First-principles data

monoclinic Ga3Sc4Si5 in Cm was studied in PBEsol, where its density of states within about 0.4 eV of the Fermi level equals 0.473 states/eV per atom.
Within r2SCAN+rVV10, TaNbB4 in Pmmm (1 + 1 superlattice) is found to have a density of states within about 0.4 eV of the Fermi level of 0.316 states/eV per atom.
Within LDA, GeAs2 in Pa-3 (on the lattice of SiAs2) is found to have a density of states within about 0.4 eV of the Fermi level of 0.271 states/eV per atom.
Within BLYP, Sr4IrAu in P4/mmm is found to have a density of states within about 0.4 eV of the Fermi level of 0.402 states/eV per atom.